formula	symmetry	system	functional	remark	result
MgGeO2	C2/m, no. 12	-	rev-vdW-DF2	-	hole mass (harmonic mean over directions) 0.691 m_e
Ge5SiN8	F-43m, no. 216	+1.5% uniaxial strain along [001]	DFT (LDA)	doubtful	hole mass (harmonic mean over directions) 0.712 m_e
HfSiC2	P63mc, no. 186	-	DFT (LDA)	-	hole mass (harmonic mean over directions) 0.384 m_e
Ba3Mg2CdB3O9F3	R3, no. 146	-	PBE+D3	-	hole mass (harmonic mean over directions) 2.795 m_e
defect chalcopyrite CdGa2Se4	-	+1.5% biaxial strain in the (110) plane, other dimensions held	DFT (PBE)	-	hole mass (harmonic mean over directions) 0.342 m_e; energy relative to the unstrained cell 2.438 meV/atom; mean in-plane stress, positive in tension 1.109 GPa
sulvanite-type Cu3NbS4	-	+2% uniaxial strain along [001]	DFT (PBEsol)	-	hole mass (harmonic mean over directions) 0.778 m_e; energy relative to the unstrained cell 2.271 meV/atom; uniaxial stress, positive in tension 1.924 GPa
HfSnS4	P-3m1, no. 164	+1.6% uniaxial strain along [11-20], other dimensions held	DFT (r2SCAN)	doubtful	hole mass (harmonic mean over directions) 0.934 m_e
Cs4BaBr6	R-3c, no. 167	+1.2% uniaxial strain along [11-20]	DFT (PBE)	doubtful	hole mass (harmonic mean over directions) 2.358 m_e
YSc2InN4	Pmm2, no. 25	+1% biaxial strain in the (001) plane	DFT (PBEsol)	-	hole mass (harmonic mean over directions) 0.365 m_e; energy relative to the unstrained cell 2.932 meV/atom; mean in-plane stress, positive in tension 3.957 GPa
GaAlBP3	P3m1, no. 156	-	DFT (PBE)	-	hole mass (harmonic mean over directions) 0.346 m_e
Ga2Al2P3As	Pm	-	rSCAN	-	hole mass (harmonic mean over directions) 0.248 m_e
InAl7P5As3	Cm, no. 8	-	DFT (PBE)	-	hole mass (harmonic mean over directions) 0.302 m_e
YScAlN3	Imm2, no. 44	-	DFT (PBEsol)	-	hole mass (harmonic mean over directions) 0.417 m_e
MgSnO2	P4mm, no. 99	-	r2SCAN+D3(BJ)	doubtful	hole mass (harmonic mean over directions) 1.620 m_e
In4Se3S	Cm	-3% biaxial strain in the (100) plane	PBE+D3(BJ)	-	hole mass (harmonic mean over directions) 0.251 m_e; energy relative to the unstrained cell 13.51 meV/atom; mean in-plane stress, positive in tension -2.623 GPa
GeSi3O8	Immm, no. 71	-	DFT (PBEsol)	-	hole mass (harmonic mean over directions) 1.269 m_e